DFT results

compound	space group	method	remark	result
tantalum pentaiodide (TaI5)	Pnma	rev-vdW-DF2	not checked against measurements	harmonic formation free energy at 200 °C relative to solid Ta and gaseous I2 at 1 bar -0.451 eV atom⁻¹; harmonic formation free energy at 300 °C relative to solid Ta and gaseous I2 at 1 bar -0.388 eV atom⁻¹; harmonic formation free energy at 400 °C relative to solid Ta and gaseous I2 at 1 bar -0.326 eV atom⁻¹
A15 V3Al	-	optB88-vdW//rev-vdW-DF2	not checked against measurements; has imaginary modes	free energy of formation at 200 °C from harmonic phonons -0.135 eV atom⁻¹; free energy of formation at 300 °C from harmonic phonons -0.137 eV atom⁻¹; free energy of formation at 400 °C from harmonic phonons -0.139 eV atom⁻¹
AlB2-type vanadium diboride	P6/mmm	optB88-vdW//rev-vdW-DF2	not checked against measurements	free energy of formation at 200 °C from harmonic phonons -0.695 eV atom⁻¹; free energy of formation at 300 °C from harmonic phonons -0.691 eV atom⁻¹; free energy of formation at 400 °C from harmonic phonons -0.687 eV atom⁻¹
C14 zirconium dialuminide	P63/mmc	r2SCAN+rVV10//rev-vdW-DF2	not checked against measurements	free energy of formation at 200 °C from harmonic phonons -0.584 eV atom⁻¹; free energy of formation at 300 °C from harmonic phonons -0.577 eV atom⁻¹; free energy of formation at 400 °C from harmonic phonons -0.570 eV atom⁻¹
rutile zinc fluoride	P42/mnm	rev-vdW-DF2	not checked against measurements	harmonic formation free energy at 200 °C relative to solid Zn and gaseous F2 at 1 bar -2.115 eV atom⁻¹; harmonic formation free energy at 300 °C relative to solid Zn and gaseous F2 at 1 bar -2.060 eV atom⁻¹; harmonic formation free energy at 400 °C relative to solid Zn and gaseous F2 at 1 bar -2.005 eV atom⁻¹
scandium bromide (ScBr3)	R-3	RPBE//rev-vdW-DF2	not checked against measurements; has imaginary modes	harmonic formation free energy at 200 °C relative to solid Sc and gaseous Br2 at 1 bar -1.413 eV atom⁻¹; harmonic formation free energy at 300 °C relative to solid Sc and gaseous Br2 at 1 bar -1.355 eV atom⁻¹; harmonic formation free energy at 400 °C relative to solid Sc and gaseous Br2 at 1 bar -1.297 eV atom⁻¹
Zr-Al compound Zr3Al2	P42/mnm	rev-vdW-DF2	not checked against measurements	free energy of formation at 200 °C from harmonic phonons -0.384 eV atom⁻¹; free energy of formation at 300 °C from harmonic phonons -0.381 eV atom⁻¹; free energy of formation at 400 °C from harmonic phonons -0.378 eV atom⁻¹
molybdenum tetrabromide (MoBr4)	C2/m	rev-vdW-DF2	not checked against measurements; open d shells are described poorly without a U	harmonic formation free energy at 200 °C relative to solid Mo and gaseous Br2 at 1 bar -0.448 eV atom⁻¹; harmonic formation free energy at 300 °C relative to solid Mo and gaseous Br2 at 1 bar -0.384 eV atom⁻¹; harmonic formation free energy at 400 °C relative to solid Mo and gaseous Br2 at 1 bar -0.321 eV atom⁻¹
zincblende copper(I) chloride	F-43m	rev-vdW-DF2	not checked against measurements; has imaginary modes	harmonic formation free energy at 200 °C relative to solid Cu and gaseous Cl2 at 1 bar -0.357 eV atom⁻¹; harmonic formation free energy at 300 °C relative to solid Cu and gaseous Cl2 at 1 bar -0.330 eV atom⁻¹; harmonic formation free energy at 400 °C relative to solid Cu and gaseous Cl2 at 1 bar -0.304 eV atom⁻¹
CrB-type HfAl	Cmcm	optB88-vdW//rev-vdW-DF2	not checked against measurements	free energy of formation at 200 °C from harmonic phonons -0.377 eV atom⁻¹; free energy of formation at 300 °C from harmonic phonons -0.373 eV atom⁻¹; free energy of formation at 400 °C from harmonic phonons -0.369 eV atom⁻¹
tungsten tetraboride (WB4)	P63/mmc	rev-vdW-DF2	not checked against measurements	free energy of formation at 200 °C from harmonic phonons -0.245 eV atom⁻¹; free energy of formation at 300 °C from harmonic phonons -0.245 eV atom⁻¹; free energy of formation at 400 °C from harmonic phonons -0.245 eV atom⁻¹
hafnium dodecaboride (HfB12)	Fm-3m	optB88-vdW//rev-vdW-DF2	not checked against measurements	free energy of formation at 200 °C from harmonic phonons -0.209 eV atom⁻¹; free energy of formation at 300 °C from harmonic phonons -0.212 eV atom⁻¹; free energy of formation at 400 °C from harmonic phonons -0.214 eV atom⁻¹
tungsten(II) chloride (WCl2)	Cmce	r2SCAN+rVV10//rev-vdW-DF2	not checked against measurements	harmonic formation free energy at 200 °C relative to solid W and gaseous Cl2 at 1 bar -0.674 eV atom⁻¹; harmonic formation free energy at 300 °C relative to solid W and gaseous Cl2 at 1 bar -0.620 eV atom⁻¹; harmonic formation free energy at 400 °C relative to solid W and gaseous Cl2 at 1 bar -0.567 eV atom⁻¹
nickel monophosphide (NiP)	Pbca	optB88-vdW//rev-vdW-DF2	not checked against measurements	free energy of formation from the elements (solid Ni + black phosphorus) at 200 °C, harmonic approximation -0.413 eV atom⁻¹; free energy of formation from the elements (solid Ni + black phosphorus) at 300 °C, harmonic approximation -0.412 eV atom⁻¹; free energy of formation from the elements (solid Ni + black phosphorus) at 400 °C, harmonic approximation -0.411 eV atom⁻¹
zirconium silicide Zr3Si	P42/n	RPBE//rev-vdW-DF2	not checked against measurements	free energy of formation at 200 °C from harmonic phonons -0.554 eV atom⁻¹; free energy of formation at 300 °C from harmonic phonons -0.552 eV atom⁻¹; free energy of formation at 400 °C from harmonic phonons -0.549 eV atom⁻¹
Co3C	Pnma	rev-vdW-DF2	not checked against measurements	free energy of formation at 200 °C from harmonic phonons 0.075 eV atom⁻¹; free energy of formation at 300 °C from harmonic phonons 0.072 eV atom⁻¹; free energy of formation at 400 °C from harmonic phonons 0.070 eV atom⁻¹
marcasite-type RuP2	Pnnm	RPBE//rev-vdW-DF2	not checked against measurements	free energy of formation from the elements (solid Ru + black phosphorus) at 200 °C, harmonic approximation -0.580 eV atom⁻¹; free energy of formation from the elements (solid Ru + black phosphorus) at 300 °C, harmonic approximation -0.574 eV atom⁻¹; free energy of formation from the elements (solid Ru + black phosphorus) at 400 °C, harmonic approximation -0.568 eV atom⁻¹
Ta5N6	P63/mcm	r2SCAN+rVV10//rev-vdW-DF2	not checked against measurements	harmonic formation free energy at 200 °C relative to solid Ta and gaseous N2 at 1 bar -1.118 eV atom⁻¹; harmonic formation free energy at 300 °C relative to solid Ta and gaseous N2 at 1 bar -1.065 eV atom⁻¹; harmonic formation free energy at 400 °C relative to solid Ta and gaseous N2 at 1 bar -1.013 eV atom⁻¹
B82-Zr2Al	-	r2SCAN+rVV10//rev-vdW-DF2	not checked against measurements	free energy of formation at 200 °C from harmonic phonons -0.385 eV atom⁻¹; free energy of formation at 300 °C from harmonic phonons -0.380 eV atom⁻¹; free energy of formation at 400 °C from harmonic phonons -0.376 eV atom⁻¹
V2H	C2/m	rev-vdW-DF2	not checked against measurements	harmonic formation free energy at 200 °C relative to solid V and gaseous H2 at 1 bar -0.036 eV atom⁻¹; harmonic formation free energy at 300 °C relative to solid V and gaseous H2 at 1 bar -0.013 eV atom⁻¹; harmonic formation free energy at 400 °C relative to solid V and gaseous H2 at 1 bar 0.010 eV atom⁻¹
rock-salt ZrC	Fm-3m	r2SCAN+rVV10//rev-vdW-DF2	not checked against measurements	free energy of formation at 200 °C from harmonic phonons -1.043 eV atom⁻¹; free energy of formation at 300 °C from harmonic phonons -1.039 eV atom⁻¹; free energy of formation at 400 °C from harmonic phonons -1.035 eV atom⁻¹
Mo-Al compound MoAl12	Im-3	r2SCAN+rVV10//rev-vdW-DF2	not checked against measurements	free energy of formation at 200 °C from harmonic phonons -0.097 eV atom⁻¹; free energy of formation at 300 °C from harmonic phonons -0.094 eV atom⁻¹; free energy of formation at 400 °C from harmonic phonons -0.092 eV atom⁻¹
CoF2	P42/mnm	rev-vdW-DF2	not checked against measurements; open d shells are described poorly without a U	harmonic formation free energy at 200 °C relative to solid Co and gaseous F2 at 1 bar -1.521 eV atom⁻¹; harmonic formation free energy at 300 °C relative to solid Co and gaseous F2 at 1 bar -1.470 eV atom⁻¹; harmonic formation free energy at 400 °C relative to solid Co and gaseous F2 at 1 bar -1.420 eV atom⁻¹
ruthenium silicide Ru4Si3	Pnma	rev-vdW-DF2	not checked against measurements	free energy of formation at 200 °C from harmonic phonons -0.499 eV atom⁻¹; free energy of formation at 300 °C from harmonic phonons -0.501 eV atom⁻¹; free energy of formation at 400 °C from harmonic phonons -0.503 eV atom⁻¹